When BaMgSeSO8 (space group R3) is calculated with RS-DDH, the computed band gap is 7.89 eV.
We ran HSEsol on a P-on-Se substitution (P_Se) in a sheet of HfPtS₃Se (25% P) (remark: doubtful) and found that its ionization energy is 6.73 eV.
When Zr₃Fe₂Cu (space group P4/mmm, #123) is calculated with r2SCAN, the reflectance at 589 nm is 54.14 %, the refractive index at 589 nm is 3.389, the extinction coefficient at 589 nm is 3.208, the refractive index at 193 nm is 1.094 and the extinction coefficient at 193 nm is 2.566.
When a (100) slab of ordered Sb₂Se₀.₅Te₂.₅ (space group Imm2, #44) (4.3 Å film) is calculated with WC (remark: doubtful), the density of states within about 0.2 eV of the Fermi level is 0.361 states/eV per atom.
We ran LDA on a N-on-Te substitution (N_Te) in NaCl-type SnTe (1 in 16) and found that its substitution energy is 1.94 eV.
When a (110) slab of Pb₆S₅ (space group C2/m, #12) (11.8 Å film) is calculated with PET-MAD-S 1.6 (machine-learned potential), the surface energy is 0.19 J/m2.
When a 2D slab of ordered Hf₀.₈Zr₀.₂Se₂ (space group C2/m, #12) (2 layers) is calculated with rev-vdW-DF2, the electron affinity is 5.26 eV.
We ran PBEsol on a (010) slab of Tl₂Se₃ (space group C2/c, #15) (6.3 Å film) and found that its computed band gap is 0.60 eV.
We ran r2SCAN+D3(BJ) on a neutral Ac vacancy in Ac2O3 (space group P-3m1) (30-atom cell, Ac-rich) (remark: doubtful: it includes the strain energy of another functional's geometry) and found that its formation energy is 13.22 eV.
When a (100) slab of ordered Ge₀.₅Si₀.₅C (space group Ama2, #40) (10.6 Å film) is calculated with r2SCAN+SOC, the work function is 4.95 eV.
We ran LDA on a Sc-on-Hf substitution (Sc_Hf) in HfNbWC₃ (space group P3m1, #156) (1 in 4) (remark: doubtful: the cells may differ in a second way, such as a distortion that only some of them made, so their differences needn't come from the stated change) and found that its substitution energy is -0.10 eV.
We ran optB88-vdW on a neutral Pt vacancy (V_Pt) (next to 4 Mg and 5 Sc) in MgSc₃Pt₂ (space group Pmc2₁, #26) (24-atom cell) and found that its density of states within about 0.4 eV of the Fermi level is 0.928 states/eV per atom.
We ran r2SCAN on RuRh3 (space group P4/mmm) and found that its lattice constant a is 2.682 Å, its lattice constant c is 7.621 Å, its density is 12.41 g/cm³, its mean distance to the nearest neighbour is 2.671 Å and its shortest distance between two atoms is 2.667 Å.
We ran LDA on a sheet of KSnFBr2 (space group P21/m) (1 layer) and found that its ionization energy is 6.13 eV.
We ran r2SCAN on a Ti-on-Cr substitution (Ti_Cr) in Ta₂CrB₂ (space group P4/mbm, #127) (1 in 6) and found that its density of states within about 0.4 eV of the Fermi level is 0.288 states/eV per atom.
When a (10-10) slab of Mg₃Y₃Zn₂Al (space group P-62m, #189) (19.7 Å film) is calculated with HSE06, the computed band gap is 0.00 eV.
We ran r2SCAN on a neutral Sb-on-Pb antisite defect (Sb_Pb) (next to 3 Sb) in K₂Pb₂AsSb (space group P3m1, #156) (24-atom cell) and found that its mean outward shift of the defect site's first shell of neighbours is 0.023 Å and its largest shift of a host atom is 0.112 Å.
We ran r2SCAN on a (010) slab of Ba₂Si (space group Pnma, #62) (10.5 Å film) and found that its electron affinity is 1.87 eV.
When Sb substituting for Se (site 2 of 3) in Cd5Zn2Se3Te4 (space group R3m) (1 in 9) is calculated with r2SCAN (remark: doubtful), the net spin moment of the cell is 0.161 μB and the largest spin moment on one atom is 0.019 μB.
When LaScCu₄ (space group P6/mmm, #191) is calculated with PBEsol (remark: without LO-TO splitting), the highest zone-center phonon frequency is 214 cm-1.
We ran HSE06+D3(BJ) on a 2D slab of NbW₃S₈ (space group Pm, #6) (1 layer) and found that its computed band gap is 0.00 eV.
We ran r2SCAN on Ti₃AgCu₄ (space group Pmm2, #25) and found that its lattice constant a is 2.644 Å, its lattice constant b is 8.991 Å and its lattice constant c is 4.744 Å.
We ran r2SCAN on the (0001) surface of TiZn6 (space group R-3m) (20.7 Å film) and found that its work function is 3.90 eV.
When a (110) slab of chalcopyrite AgGaS₂ (4.0 Å film) is calculated with LDA, the ionization energy is 6.49 eV.
We ran optPBE-vdW on a neutral Ni vacancy (V_Ni) in EuNiGe₃ (space group I4mm, #107) (25-atom cell, from the pure elements) (remark: doubtful: it includes the strain energy of another functional's geometry) and found that its formation energy is 1.17 eV.
When ordered SnTe₀.₂₅S₁.₇₅ (space group P3m1, #156) is calculated with r2SCAN+D3(BJ), the volume is 24.5 Å³/atom.
We ran r2SCAN on Y₆P₅As (space group C2/m, #12) and found that its formation energy is -1.88 eV/atom.
We ran rVV10 on a neutral Ge-on-Te antisite (site 4 of 4) in Sn2Ge3SeTe4 (space group Cm) (30-atom cell, from the pure elements) (remark: doubtful) and found that its formation energy is 1.63 eV.
When a neutral H interstitial defect (Hᵢ) in SrCoSeO₆ (space group P312, #149) (27-atom cell) is calculated with PBEsol, the density of states within about 0.4 eV of the Fermi level is 0.382 states/eV per atom, the spin polarisation near the Fermi level is -59.23 %, the net spin moment of the cell is 2 μB and the largest spin moment on one atom is 0.524 μB.
When a (100) slab of CeRh₂Ge₂ (space group I4/mmm, #139) (4.1 Å film) is calculated with HISS, the density of states within about 0.2 eV of the Fermi level is 0.527 states/eV per atom.
When Ca₄SnP (space group P4/mmm, #123) is calculated with PET-OMat-S (machine-learned potential), the elastic constant C44 is 17.30 GPa, the Poisson's ratio (Hill average) is 0.234, the longitudinal speed of sound in a polycrystal is 4.963 km/s, the transverse speed of sound in a polycrystal is 2.925 km/s and the elastic Debye temperature is 306.6 K.
When a slab cut parallel to the (010) plane of Pt₂B (about 8 Å thick, with Au for the outermost Pt) is calculated with HSE06, the density of states within about 0.2 eV of the Fermi level is 0.276 states/eV per atom.